Calculated properties

Q: What does AM05 give for RbLiHgTe2 (space group I-4m2, tetragonal) (on the lattice of CsLiHgTe2)?
A: The compression modulus is 16 GPa.

Task: estimate the PBEsol+DMFT result for MnCu4S5 (space group I-4) (-1% biaxial strain in the (001) plane).
Answer: calculated bandgap 0.00 eV

Q: What does r2SCAN give for Au7AgCoSn3 (space group Imm2) (remark: doubtful)?
A: The magnetic moment per atom is 0.16 μB/atom.

Q: What does LDA give for FePdNi2N (space group P4/mmm, tetragonal)?
A: The magnetic moment per atom is 0.72 μB/atom.